Calculations on a substitutional beryllium impurity at the tantalum site (Be_{Ta}) in B-Ta₂O₅ with DD-RSH-CAM (remark: the carriers may be the host's own; a charge may not be stable) yield a transition level above valence band (+3/+2) of 1.34 eV and a transition level below conduction band (+3/+2) of 4.30 eV.